gas-phase dissociative electron attachment e⁻ + AsMe2(NiPr2) → AsMe2⁻ + NiPr2 by B2GP-PLYP-D3(BJ)//ωB97X-D3(BJ) (remark: not checked against measurements) => Eth (thermochemical, 0 K) 1.78 eV
Sb2Te3, Te knock-on, tetradymite structure, PKA bonded to 3 Sb, 140-atom supercell at 0 K, r2SCAN+rVV10 lattice, recoil about 3° off a bond axis, pointing toward that neighbour, 3° from the nearest bond direction, 53° from the c axis, impact parameter 0.2 Å with the Sb atom 3.0 Å ahead, single trajectory at 35.7 eV recoil energy by r²SCAN molecular dynamics => distance between the recoiling atom and its original site 882.19 fs into the recoil 0.97 Å, distance between the recoiling atom and its original site 1324.69 fs into the recoil 1.07 Å